Q: What does PBEsol + dilute-defect thermodynamics give for Al3Hf in I4/mmm, #139 (D0_22 structure, 0.2 at.% excess Al) (remark: the same calculation in r2SCAN missed its lab check on diffusion in compounds; a lower path may exist)?
A: The effective activation energy at 300 °C of diffusion by the Hf interstitial, formation plus migration (in the basal plane) is 5.07 eV.